gas-phase dissociative ionization e⁻ + IrCp(CO)(PH3) → IrCp(PH3)⁺ + CO + 2 e⁻ by PBE0-D3(BJ)//ωB97X-D3(BJ) (remark: not checked against measurements) => thermochemical reaction threshold ΔE(0 K) 9.37 eV
gas-phase dissociative ionization e⁻ + Me2CO → CH3C(O)CH2 + H⁺ + 2 e⁻, parent molecule: acetone by CCSD(T)//ωB97X-D3(BJ) => thermochemical reaction threshold ΔE(0 K) 17.71 eV
the gas-phase ion-pair formation e⁻ + MoCpH(CO) → MoCp(CO)⁺ + H⁻ + e⁻ by ωB97M-V//ωB97X-D3(BJ) (remark: not checked against measurements) => thermochemical reaction threshold ΔE(0 K) 8.35 eV
dissociative electron attachment to gas-phase SiF$_3$I yielding SiF$_3$⁻ + I by ωB97M-V//ωB97X-D3(BJ) (remark: not checked against measurements) => thermochemical reaction threshold ΔE(0 K) 0.84 eV
Nb⁻ + SH channel in DEA to Nb(SH) in the gas phase by ωB97M-V//ωB97X-D3(BJ) (remark: not checked against measurements; an atom's spin-orbit lowering may be too small) => thermochemical reaction threshold ΔE(0 K) 2.81 eV
the gas-phase ion-pair formation e⁻ + MoCp(CO) → MoCp⁻ + CO⁺ + e⁻ by ωB97M-V//ωB97X-D3(BJ) (remark: not checked against measurements; a ground state's spin is unsure) => thermochemical reaction threshold ΔE(0 K) 15.31 eV
reaction IrO$_2$Cl(g) + e⁻ → IrO$_2$(g) + Cl⁻(g) by CCSD(T)//ωB97X-D3(BJ) (remark: not checked against measurements; some of this molecule's thresholds have a large triples correction) => thermochemical reaction threshold ΔE(0 K) -0.10 eV
In(NH$_3$) + H⁺ + 2e⁻ channel in the electron ionization of gas-phase InH(NH$_3$) by PBE0-D3(BJ)//ωB97X-D3(BJ) (remark: not checked against measurements) => thermochemical reaction threshold ΔE(0 K) 16.09 eV
gas-phase dissociative ionization e⁻ + GeH2(NCMe) → GeH(NCMe) + H⁺ + 2 e⁻, NCMe: acetonitrile by r2SCAN-D4//ωB97X-D3(BJ) (remark: not checked against measurements) => thermochemical reaction threshold ΔE(0 K) 16.40 eV
the gas-phase dissociative electron attachment e⁻ + Te(SiMe3) → Te + SiMe3⁻ by B2GP-PLYP-D3(BJ)//ωB97X-D3(BJ) (remark: not checked against measurements) => thermochemical reaction threshold ΔE(0 K) 2.14 eV
reaction ZnCl(NiPr$_2$)(g) + e⁻ → ZnCl⁺(g) + NiPr$_2$(g) + 2e⁻ by PBE0-D3(BJ)//ωB97X-D3(BJ) (remark: not checked against measurements) => thermochemical reaction threshold ΔE(0 K) 11.85 eV
gas-phase dissociative electron attachment e⁻ + Ta(NEt)Br3 → Ta(NEt)Br2⁻ + Br by ωB97M-V//ωB97X-D3(BJ) (remark: not checked against measurements; a ground state's spin is unsure; spin-contaminated) => thermochemical reaction threshold ΔE(0 K) 2.60 eV
the gas-phase ion-pair formation e⁻ + GaMe2(NCO) → GaMe(NCO)⁺ + CH3⁻ + e⁻ by ωB97M-V//ωB97X-D3(BJ) (remark: not checked against measurements) => thermochemical reaction threshold ΔE(0 K) 10.06 eV
gas-phase dissociative ionization e⁻ + tBuBr → tBu + Br⁺ + 2 e⁻, parent molecule: tert-butyl bromide by ωB97M-V//ωB97X-D3(BJ) => thermochemical reaction threshold ΔE(0 K) 14.60 eV
gas-phase dissociative ionization e⁻ + SnMeI → SnMe⁺ + I + 2 e⁻ by CCSD(T)//ωB97X-D3(BJ) (remark: not checked against measurements) => thermochemical reaction threshold ΔE(0 K) 9.52 eV
gas-phase dissociative ionization e⁻ + W(CO)4(CNMe) → W(CO)4⁺ + CNMe + 2 e⁻, CNMe: methyl isocyanide by ωB97M-V//ωB97X-D3(BJ) (remark: not checked against measurements; far from the other functionals) => thermochemical reaction threshold ΔE(0 K) 9.89 eV
gas-phase electron-impact dissociative ionization e + C$_2$F$_3$I → C$_2$F$_3$⁺ + I + 2e, parent molecule: trifluoroiodoethylene by CCSD(T)//ωB97X-D3(BJ) (remark: a ground state's spin is unsure) => thermochemical reaction threshold ΔE(0 K) 12.97 eV
dissociative electron attachment to gas-phase CHClBr yielding CHCl⁻ + Br by B2GP-PLYP-D3(BJ)//ωB97X-D3(BJ) (remark: not checked against measurements) => thermochemical reaction threshold ΔE(0 K) 1.76 eV
reaction GeF(OH)$_2$(g) + e⁻ → GeF(OH)⁺(g) + OH(g) + 2e⁻ by r2SCAN-D4//ωB97X-D3(BJ) (remark: not checked against measurements) => thermochemical reaction threshold ΔE(0 K) 12.49 eV
reaction PdO(OH)(g) + e⁻ → Pd(OH)(g) + O⁻(g) by CCSD(T)//ωB97X-D3(BJ) (remark: not checked against measurements) => thermochemical reaction threshold ΔE(0 K) 1.44 eV
dissociative electron capture by Al(O$_2$CH)$_2$ in the gas phase giving Al(O$_2$CH) + O$_2$CH⁻ by r2SCAN-D4//ωB97X-D3(BJ) (remark: not checked against measurements) => thermochemical reaction threshold ΔE(0 K) 0.73 eV
gas-phase dissociative ionization e⁻ + EtOH → CH3CHOH + H⁺ + 2 e⁻, parent molecule: ethanol by r2SCAN-D4//ωB97X-D3(BJ) => thermochemical reaction threshold ΔE(0 K) 17.36 eV
the gas-phase dissociative ionization e⁻ + C2H5Br → CH2Br⁺ + CH3 + 2 e⁻, parent molecule: bromoethane by r2SCAN-D4//ωB97X-D3(BJ) => thermochemical reaction threshold ΔE(0 K) 12.25 eV
the gas-phase dissociative ionization e⁻ + Cu(acac)(PH3) → Cu(acac)⁺ + PH3 + 2 e⁻, acac: acetylacetonato by r2SCAN-D4//ωB97X-D3(BJ) (remark: not checked against measurements; the double hybrid and the other functionals disagree) => thermochemical reaction threshold ΔE(0 K) 8.93 eV
ionizing collision of an electron with a free OH molecule yielding O + H⁺ + 2e by ωB97M-V//ωB97X-D3(BJ) (remark: not checked against measurements) => thermochemical reaction threshold ΔE(0 K) 17.84 eV
gas-phase electron-impact dissociative ionization NbO(OH)3 + e⁻ → OH⁺ + NbO(OH)2 + 2e⁻ by r2SCAN-D4//ωB97X-D3(BJ) (remark: not checked against measurements) => thermochemical reaction threshold ΔE(0 K) 18.08 eV
the gas-phase ion-pair formation e⁻ + RuOCl2 → RuCl2⁺ + O⁻ + e⁻ by PBE0-D3(BJ)//ωB97X-D3(BJ) (remark: not checked against measurements; a ground state's spin is unsure) => thermochemical reaction threshold ΔE(0 K) 12.33 eV
gas-phase dissociative ionization e⁻ + GeH2MeCl → GeH2Me⁺ + Cl + 2 e⁻ by PBE0-D3(BJ)//ωB97X-D3(BJ) (remark: not checked against measurements) => thermochemical reaction threshold ΔE(0 K) 11.53 eV
gas-phase dissociative ionization e⁻ + nOctSH → CH3CH2CH2CH2CH2CH2CH2 + CH2SH⁺ + 2 e⁻, parent molecule: 1-octanethiol by B2GP-PLYP-D3(BJ)//ωB97X-D3(BJ) (remark: not checked against measurements) => thermochemical reaction threshold ΔE(0 K) 10.96 eV
electron-induced heterolytic cleavage AlHBr$_2$ → AlHBr⁺ + Br⁻ in the gas phase by B2GP-PLYP-D3(BJ)//ωB97X-D3(BJ) (remark: not checked against measurements) => thermochemical reaction threshold ΔE(0 K) 8.32 eV
gas-phase dissociative ionization e⁻ + TiCl3(OPh) → TiCl3⁺ + OPh + 2 e⁻ by r2SCAN-D4//ωB97X-D3(BJ) (remark: not checked against measurements) => thermochemical reaction threshold ΔE(0 K) 12.10 eV
gas-phase dissociative ionization e⁻ + In(CH2SiMe3)Cl2 → InCl2⁺ + CH2SiMe3 + 2 e⁻ by B2GP-PLYP-D3(BJ)//ωB97X-D3(BJ) (remark: not checked against measurements) => thermochemical reaction threshold ΔE(0 K) 10.91 eV